Calculations on Ag2BeGeSe4 (I-4) with HSE06 yield a calculated smallest direct band-gap energy E_g,dir of 1.73 eV.